First-principles data

* PdIr3Ca2Ge4 in P-4m2: optPBE-vdW N(E) within ~0.4 eV of EF 0.532 states/eV per atom
* ZnMg5O6 in P4/mmm, Cd substituting for Zn (Cd_Zn), 1/4 substitution: r²SCAN a-axis length 2.999 angstrom, c 12.74 angstrom, average of the 6 shortest interatomic distances from the doping site 2.226 angstrom, ΔV/V (per-atom volumes) 1.866 %
* Sr2CaP2O8 in R-3m, Sn substituting for P, 1 in 8: PBEsol net spin magnetic moment per cell 1 μB, maximum local spin moment 0.310 μB
* Pd6ScLa in P4/mmm, neutral La monovacancy (V_La), simulation box of 32 atoms: HISS N(E) within ~0.4 eV of EF 0.242 states/eV per atom
* europium hydride chloride in P4/nmm: HSE06 atomic volume 19.2 Å³/atom
* OsRuK2O2Cl8 in P-1: r2SCAN+D3(BJ) net spin moment 0.13 μB per atom
* Cd2Hg2SeTe3 in Amm2: HSE06 computed maximum gap around the Fermi energy 0.461 eV, computed E_LUMO − E_HOMO 0.461 eV
* NbWMo2 in F-43m, Zr substituting for W, 1 in 8: BEEF-vdW N(E) within ~0.4 eV of EF 0.556 states/eV per atom